| Compound | System | Theory | Bader charge of O (one atom 3.1 Å from the defect's centre) [e] | Bader charge of O (one atom 3.3 Å from the defect's centre) [e] | Bader charge of O (one atom 3.4 Å from the defect's centre) [e] | Bader charge of O (one atom 3.8 Å from the defect's centre) [e] | Bader charge of O (one atom 3.9 Å from the defect's centre) [e] | Bader charge of Hf (mean over 2 atoms 4.4 Å from the defect's centre) [e] |
|---|---|---|---|---|---|---|---|---|
| monoclinic hafnia | W–Mg defect pair (WHf–MgHf), charge state 0 | r²SCAN | -1.30 | -1.28 | -1.38 | -1.30 | -1.35 | 2.65 |